DFT results

Compound	Symmetry	System	Functional	Remark	Result
TiZr2Si6	C222, orthorhombic	-	r²SCAN+rVV10	-	density of states N(E) averaged over approximately E_F ± 0.2 eV 0.405 states/eV per atom
InGa2AsSb2	P3m1	-4.5% biaxial strain in the (10-10) plane, other dimensions held	r²SCAN	-	density of states N(E) averaged over approximately E_F ± 0.2 eV 0.039 states/eV per atom; ΔE vs. the undeformed cell 52.28 meV per atom; mean in-plane stress (negative in compression) -7.126 GPa
V4NbHf	F-43m, cubic	-	HSE	-	density of states N(E) averaged over approximately E_F ± 0.2 eV 1.569 states/eV per atom
Cu4PtNb	F-43m, cubic	ε_biax = +1.6% in the (110) plane	GGA-PBEsol	-	density of states N(E) averaged over approximately E_F ± 0.2 eV 0.607 states/eV per atom; ΔE vs. the undeformed cell 6.940 meV per atom; mean in-plane stress (negative in compression) 5.357 GPa
PdNiReSe6	P312, trigonal	at the lattice parameters of MnNiPdSe6	rVV10	-	density of states N(E) averaged over approximately E_F ± 0.2 eV 0.838 states/eV per atom
Fe4MoSc	F-43m, cubic	-	r²SCAN+rVV10	doubtful	density of states N(E) averaged over approximately E_F ± 0.2 eV 1.095 states/eV per atom; spin polarization ratio near the Fermi energy 43.47 %; largest local spin magnetic moment μ_spin 2.484 μB
SrLaAg2Si2	P-3m1	-	HSE	-	density of states N(E) averaged over approximately E_F ± 0.2 eV 0.342 states/eV per atom
Pt2NbSe4Te2	C2/m, monoclinic	-	rVV10	-	density of states N(E) averaged over approximately E_F ± 0.2 eV 0.824 states/eV per atom; polycrystalline shear modulus in the Voigt-Reuss-Hill approximation 11.85 GPa; Hill-averaged Young's modulus 32.30 GPa; Poisson's ratio (Hill) 0.362
NbSe	P-6m2	-	HSE	-	density of states N(E) averaged over approximately E_F ± 0.2 eV 0.548 states/eV per atom; avg. Fermi velocity v_F 6.067 10⁵ m/s
AlNb2N	R-3m, rhombohedral	-	MS-B86bl	-	density of states N(E) averaged over approximately E_F ± 0.2 eV 0.677 states/eV per atom; avg. Fermi velocity v_F 2.674 10⁵ m/s
TiVHf2N4	Pmm2, orthorhombic	at the lattice parameters of Hf2ZrTiN4	GGA-PBEsol	-	density of states N(E) averaged over approximately E_F ± 0.2 eV 0.485 states/eV per atom; spin polarization ratio near the Fermi energy 17.96 %; largest local spin magnetic moment μ_spin 0.899 μB
Y2Ag3	I4/mmm	-	GGA-PBEsol	-	density of states N(E) averaged over approximately E_F ± 0.2 eV 0.654 states/eV per atom; polycrystalline shear modulus in the Voigt-Reuss-Hill approximation 28.00 GPa; Hill-averaged Young's modulus 75.39 GPa; second-order elastic constant C11 99.06 GPa; second-order elastic constant C12 75.53 GPa; second-order elastic constant C13 68.87 GPa
CoCuAl2	P4/mmm	on the lattice of TiCuAl2	LAK	-	density of states N(E) averaged over approximately E_F ± 0.2 eV 0.348 states/eV per atom; avg. Fermi velocity v_F 6.132 10⁵ m/s; spin polarization ratio near the Fermi energy -21.38 %; largest local spin magnetic moment μ_spin 1.635 μB
RuIr3	Pm-3m, cubic	-	DFT-LDA	-	density of states N(E) averaged over approximately E_F ± 0.2 eV 0.896 states/eV per atom
In2Y2Se	R-3m, rhombohedral	-	r²SCAN	-	density of states N(E) averaged over approximately E_F ± 0.2 eV 0.223 states/eV per atom; orientationally averaged unscreened plasma frequency 2.899 eV; free-carrier plasma energy in the ab plane 2.570 eV; c-axis unscreened plasma energy 3.466 eV; direction-averaged ρλ 37.44 10⁻¹⁶ Ω m²; ρ_0λ within the basal plane 48.46 10⁻¹⁶ Ω m²
GaZnAuTi	Pmmm, orthorhombic	-	HSE	-	density of states N(E) averaged over approximately E_F ± 0.2 eV 0.425 states/eV per atom; avg. Fermi velocity v_F 5.771 10⁵ m/s
Ag3Ir	Pm-3m, cubic	-	r²SCAN	doubtful	density of states N(E) averaged over approximately E_F ± 0.2 eV 0.740 states/eV per atom; avg. Fermi velocity v_F 4.669 10⁵ m/s
D022 Ni3V	I4/mmm, tetragonal	-	DFT-LDA	-	density of states N(E) averaged over approximately E_F ± 0.2 eV 0.673 states/eV per atom; avg. Fermi velocity v_F 2.713 10⁵ m/s
GaAlMn2LaSi	P4mm, tetragonal	-	GGA-PBEsol	-	density of states N(E) averaged over approximately E_F ± 0.2 eV 0.688 states/eV per atom; spin polarization ratio near the Fermi energy -58.62 %; polycrystalline shear modulus in the Voigt-Reuss-Hill approximation 51.24 GPa; Hill-averaged Young's modulus 131.4 GPa; second-order elastic constant C11 231.7 GPa; second-order elastic constant C12 30.42 GPa
ZrNbGeS6	P3m1	-	TPSS	-	density of states N(E) averaged over approximately E_F ± 0.2 eV 0.293 states/eV per atom
Nb3VC2Si2	Pm	-	optB88-vdW	-	density of states N(E) averaged over approximately E_F ± 0.2 eV 0.531 states/eV per atom
Al	Cmcm, orthorhombic	-	DFT-LDA	-	density of states N(E) averaged over approximately E_F ± 0.2 eV 0.387 states/eV per atom; avg. Fermi velocity v_F 12.84 10⁵ m/s
Ag3Ga	Pm-3m	-	PBEsol+SOC	-	density of states N(E) averaged over approximately E_F ± 0.2 eV 0.320 states/eV per atom; avg. Fermi velocity v_F 11.00 10⁵ m/s
GaCu2Ti	Fm-3m, cubic	at the lattice parameters of TiCu2Al	DFT-LDA	-	density of states N(E) averaged over approximately E_F ± 0.2 eV 0.397 states/eV per atom; avg. Fermi velocity v_F 5.177 10⁵ m/s